First-principles data

When a Ti atom (bonded to 5 N at 2.02 to 2.21 Å and 1 H at 2.10 Å; bonded to the added H; in the electrode's outer plane) at H on O's site (2.0 Å into the monoclinic HfO2(010) from the electrode's outer plane) in a stack of TiN(001)/monoclinic HfO₂(010)/TiN(001) capacitor with excess oxygen (3.7 atoms/nm²) is calculated with r2SCAN ΔSCF (remark: atoms' shifts narrowly missed their lab check; one small model of the interface), the defect-induced shift in the Ti 2p binding energy of the same atom is -0.45 eV.
We ran r2SCAN ΔSCF on the Cᵢ–Ti(Si) pair in 4H-SiC (4H polytype, charge -2, on the Si site with 4 C at 1.88 to 1.89 Å and the C site with 4 Si at 1.88 to 1.90 Å, atom: Ti with 5 C at 1.96 to 2.07 Å, part of the defect) (remark: such values missed their lab check, which had only other elements) and found that its ΔEB(Ti 2p) relative to Ti_Si (q = 0) is -2.02 eV, its initial-state term of ΔEB(Ti 2p) (reference: Ti on the Si site, defect charge 0) is -2.03 eV and its final-state component of the Ti 2p CLS (vs. Ti_Si with q = 0) is 0.01 eV.
When the Ti(Mg)–Li(Mg) pair in MgO (Fm3̄m, cubic) (charge +1, atom: Ti with 6 O at 1.93 to 2.06 Å, part of the defect) is calculated with PBEsol ΔSCF on r2SCAN geometries (remark: such values missed their lab check, which had only other elements), the ΔEB(Ti 2p) relative to Ti_Mg (q = +2) is -0.46 eV.
We ran PBEsol ΔSCF on r2SCAN geometries on the F(O)–Al(Ti) pair in rutile TiO₂ (charge 0, atom: Ti with 5 O at 1.83 to 1.95 Å and 1 F at 2.18 Å, 2.2 Å from the defect) (remark: such values missed their lab check, which had only other elements) and found that its Ti 2p binding energy shift with respect to the pristine bulk is -0.07 eV.
When P on Si's site next to Ti on Si's site in β-Si3N4 (P63/m) (charge +1, atom: Ti with 4 N at 1.86 to 1.94 Å, part of the defect) is calculated with PBEsol ΔSCF on r2SCAN geometries (remark: such values missed their lab check, which had only other elements; less sure, as charge may have moved towards the hole), the ΔEB(Ti 2p) relative to Ti_Si (q = 0) is 0.59 eV.
We ran r2SCAN ΔSCF on a Ti atom (bonded to 4 O at 1.82 to 2.06 Å and 1 N at 1.95 Å; bonded to the added O; 1.9 Å into the amorphous Ta2O5 from the electrode's outer plane) at interstitial O (1.8 Å into the amorphous Ta2O5 from the electrode's outer plane) in a stack of amorphous Ta₂O₅ sandwiched between TiN(001) electrodes with 5.2 additional O atoms/nm² (remark: atoms' shifts narrowly missed their lab check; one small model of the interface; includes a wider rearrangement of the stack; atoms move off their sites; a final state screened by an electron from the metal, up to 1 eV under the poorly screened one) and found that its defect-induced shift in the Ti 2p binding energy of the same atom is 0.45 eV.
We ran HSE06 ΔSCF on r2SCAN geometries on the Ti(Al)–Be(Al) pair in wurtzite AlN (charge 0, atom: Ti with 4 N at 1.88 to 1.97 Å, part of the defect) (remark: such values missed their lab check, which had only other elements) and found that its ΔEB(Ti 2p) relative to Ti_Al (q = +1) is -0.65 eV.
We ran r2SCAN ΔSCF on a Ti atom (bonded to 1 O at 2.15 Å, 1 C at 2.15 Å, 1 B at 2.23 Å and 2 Al at 2.78 to 2.88 Å; bonded to the added B; in the electrode's outer plane) at interstitial B (0.6 Å outside the electrode's outer plane) in a stack of monoclinic HfO2(001) between Ti3AlC(001) electrodes (remark: atoms' shifts narrowly missed their lab check; one small model of the interface; the stack's own moments are left out) and found that its defect-induced shift in the Ti 2p binding energy of the same atom is -0.02 eV.